With PBEsol, we obtain for ThRu2P2 (I4/mmm) a volume of 16 Å³ per atom.
With HSE06, we obtain for NaTe (P6₃/mmc) a theoretical band gap of 0.0 eV.
Calculations on RbBiO₃ (Pm3̄m) with r2SCAN yield a density of 7.45 g/cm³, an energy above competing phases of 84 meV/atom and a states at Fermi level of 0.44 per eV per atom.
With r2SCAN, we obtain for SnS (C2/m) a mean electron mass of 0.20 electron masses. Experimentally, SnS (Pnma) has an electron mass of 0.45 m_e (density-of-states, approximate).
Calculations on gamma-SnF₂ with rev-vdW-DF2 yield a net moment of 0.0 μB per atom.
With r2SCAN, we obtain for Li₃IrAl₄ (R3m) an energy of formation of -0.5 eV per atom.
Calculations on SrCd₂Si₂ (I4/mmm) with r2SCAN yield an energy of formation of -0.3 eV per atom.
Calculations on MgRhSeCl₃ (P2₁/m) with r2SCAN+rVV10 yield a holes' distance to the next band at their edge of 0.68 eV, an electrons' least distance to the next band, among the states near their edge of 0.29 eV, a holes' least distance to the next band, among the states near their edge of 0.60 eV, an electron mass in the lightest direction within the layers of 0.52 mₑ and a ratio of the heaviest to the lightest electron mass within the layers of 95.3.